DFT results

Compound, Space group, System, Method, Remark, Result
Pd₂ZrO₆, P3̄1m, -, AM05, doubtful: it includes the strain energy of another functional's geometry, E_f -1.33 eV per atom
(110)-oriented post-perovskite magnesium metagermanate surface, -, 8.1 Å film, HSE06, -, EA 3.34 eV